Calculated properties

Calculations on the Nb2Au3(110) surface (I4/mmm) (4.1 Å slab) with HSE06 yield a calculated band gap of 0.00 eV.